Computed values

zircon-type ScPO₄, Naᵢ defect by the study of a defect (r2SCAN, against HSE06's band edges) → defect's formation energy in mid-gap, under the growth that favours it 2.19 eV, interstitial's formation energy in mid-gap, from its element 0.63 eV